Calculated properties

At the rev-vdW-DF2 level, Sn2S3Se [Pm] shows an energy relative to the P-1 ordering of 1.919 meV per atom.

According to r2SCAN, K4AuI2Cl [Imma] has an energy relative to the P-1 ordering of -7.422 meV per atom.